First-principles data

Formula & Symmetry & System & Theory & Remark & Result & measured \\
\hline
In2Ga2SSe3 & P3m1 & -1.5% biaxial strain in the (0001) plane & LDA & - & cell volume per atom 24.7 A^3/atom & - \\
Cd2PdIn & F-43m & - & r2SCAN & - & density 9.614 g cm⁻³; a-axis lattice constant 6.755 Å; mean Cd-site bond distance (CN = 8) 2.925 Å & - \\
orthorhombic Al$_2$O$_3$ & Pnnm & at 8 GPa & HSE06@PBE & - & calculated minimum direct band gap 5.479 eV & Al2O3 (α, R-3c) at ambient pressure: band gap = 8.8 eV (300 K) \\
orthorhombic VTiMoNbSi$_4$ & Pmm2 & biaxially strained by +1.2% in the (010) plane & PBEsol & - & largest Si–ligand distance in the first coordination shell 3.122 Å; relative change in the (010) interplanar spacing -1.111 % & - \\
orthorhombic GeSSe & I2$_1$2$_1$2$_1$ & - & MACE-MPA-0 (machine-learned potential) & without LO-TO splitting & highest Γ-point phonon frequency 337 cm^-1 & - \\
monoclinic W$_4$VGe$_3$Si$_7$ & Cm & - & PBEsol & - & density 9.722 g cm⁻³; average nearest-neighbour interatomic distance 2.576 Å; a-axis lattice constant 19.86 Å; b-axis length 4.553 Å; length of lattice vector c 4.564 Å; β angle of the conventional unit cell 96.45 ° & - \\
monoclinic Sn$_2$STe & Pm & biaxially strained by +0.75% in the (010) plane & PBEsol & - & strain energy E$_s$ 0.521 meV atom⁻¹; average in-plane normal stress (+ tensile, − compressive) 0.438 GPa & - \\
orthorhombic MgSiN$_2$ & - & biaxially strained by +1.2% in the (010) plane & PBE+D3(BJ) & - & cell volume per atom 10.7 A^3/atom & - \\
tetragonal ZrHfO$_4$ & P$\bar{4}$m2 & - & PBEsol & - & formation energy -3.55 eV atom⁻¹ & - \\
tetragonal Ti$_3$ZrO$_8$ & P$\bar{4}$m2 & ε$_{biax}$ = +2.4% in the (001) plane, all other strains zero & PBE & - & strain energy E$_s$ 17.28 meV atom⁻¹; average in-plane normal stress (+ tensile, − compressive) 9.113 GPa & - \\
cubic Ru$_2$NbTi & Fm$\bar{3}$m & at 5 GPa & r2SCAN & - & min. optical phonon freq. at Γ (imag. as negative) 190.5 cm^-1 & - \\
orthorhombic PbCaO$_2$ & Pmma & - & PBE & doubtful: it includes the strain energy of another functional's geometry & formation energy -1.88 eV atom⁻¹ & - \\